{"compound": "α-quartz SiO2", "system": "H–vacancy defect pair (H_i–V_Si), charge -1, C1 symmetry, atom: the defect's O, with 1 O and 1 Si as neighbours", "method": "r2SCAN meta-GGA", "remark": "may depend on the cell's size and k-points", "angle between the adjacent O–O and O–Si bonds [deg]": 123}